Simulation summary

α-quartz SiO2, N at an interstitial site by r²SCAN -> nitrogen Bader net charge at a total defect charge of +3 0.88 e, nitrogen Bader net charge at a total defect charge of +2 0.18 e, nitrogen Bader net charge at a total defect charge of +1 -0.59 e, nitrogen Bader net charge at a total defect charge of 0 -1.16 e, nitrogen Bader net charge at a total defect charge of -1 -1.51 e, nitrogen Bader net charge at a total defect charge of -3 -2.37 e
4H-SiC (space group P6_3mc), N dopant on a C site, Wyckoff 2b site, 4-fold coordinated by Si, mean neighbour distance 1.88 Å by r²SCAN -> nitrogen Bader net charge at a total defect charge of +1 -2.38 e